Simulation summary

r²SCAN with semicore states gives an O atom (bonded to 3 In and 1 Ga at 2.11 to 2.23 Å) in underdense amorphous InGaZnO₄ of density 5.53 g/cm³ (sample 8, generated by quenching, no defect introduced) (remark: such values missed their lab check; a learned potential made the glass) a ¹⁷O quadrupolar coupling constant C_Q of -2.25 MHz.